## CsRb2Ag3Sb2 (space group R-3m)
hybrid DFT (HSE06) results
bulk modulus B_0: 17 GPa

## InAl4GaTe3Se3 (space group Cm)
PET-OMAD-S+D3(BJ) (machine-learned potential) results
bulk modulus B_0: 29 GPa